DFT results

| crystal | symmetry | system | functional | remark | result |
|---|---|---|---|---|---|
| 3C-GeC | - | Ga incorporated on the Ge sublattice (Ga_Ge), on 1 of 16 sublattice sites | DFT-PBEsol | - | substitution energy 0.99 eV |
| SnGe5 | P3m1 | neutral Ge vacancy (site 5 of 5), 24-atom cell | DFT-r2SCAN | - | mean outward shift of the defect site's first shell of neighbours -0.271 Å; largest shift of a host atom 0.294 Å |
| Bi₂LiKO₆ | R3 | neutral Bi self-interstitial (Biᵢ), 30-atom supercell, elemental reference states | DFT-PBE | doubtful: it includes the strain energy of another functional's geometry | defect formation energy -1.90 eV |
| ordered W₀.₅Mo₀.₅ | Cmme | - | DFT-PBEsol | - | volume 15.5 Å³/atom |
| Al₂CuIr | Cmme | - | PET-OMat-S (machine-learned potential) | - | volume 13.6 Å³/atom |
| Al₆CuNi₂Pt | P3m1 | (11-20) surface, 4.1 Å thick | DFT-r2SCAN | - | surface energy 1.63 J/m2 |
| PdPtGeSi | Pmc2₁ | (010) surface, 12.3 Å thick | DFT-PBE | - | work function 4.66 eV |
| portlandite CaH₂O₂ | - | nanosheet, 3L | PBE+D3(BJ) | - | ionization energy 4.81 eV |
| Hf2CN | P4/mmm | - | WC | - | density of states within about 0.4 eV of the Fermi level 0.213 states/eV per atom; energy of mixing from HfN and HfC in the Fm-3m structure -64.10 meV/atom |
| tarbuttite (HZn₂PO₅) | - | Cu incorporated on the Zn sublattice (Cu_Zn) (site 1 of 2), on 1 of 8 sublattice sites | DFT-PBEsol | - | substitution energy 2.29 eV |
| ferroelectric NaNO₂ | - | C incorporated on the N sublattice (C_N), x_C = 25% | DFT (LDA) | - | net spin moment of the cell 1 μB; largest spin moment on one atom 0.175 μB |
| Al₄GaAs₃Sb₂ | Cm | Sn incorporated on the Al sublattice (Sn_Al) (site 4 of 4), on 1 of 12 sublattice sites | DFT-PBEsol | doubtful | net spin moment of the cell 0.000 μB; largest spin moment on one atom 0.000 μB |
| Ti₂CSn MAX phase | P6₃/mmc | neutral H in an interstitial position (Hᵢ), 32-atom supercell, elemental reference states | LAK | doubtful: it includes the strain energy of another functional's geometry | defect formation energy 0.84 eV |
| AlB2-type ScB₂ | P6/mmm | (11-20) surface, 7.8 Å thick | DFT-PBE | doubtful | density of states within about 0.2 eV of the Fermi level 0.356 states/eV per atom |
| Hf₂Si₂PI | P4mm | neutral Hf vacancy (V_Hf) (next to 4 I and 4 Si), 24 atoms per supercell | DFT-PBEsol | - | mean outward shift of the defect site's first shell of neighbours -0.046 Å; largest shift of a host atom 0.169 Å |
| Sb₂STe₂ | R3m | nanosheet, 2L | r2SCAN+rVV10 | - | calculated band gap 0.44 eV |